{"formula": "B₄C", "sg": "Cm, No. 8", "case": "interstitial As atom (Asᵢ)", "xc": "r2SCAN", "nearest-neighbour distance dNN of As (neighbour: B), charge -1 [Å]": 1.87, "nearest-neighbour distance dNN of As (neighbour: B), charge -3 [Å]": 1.91}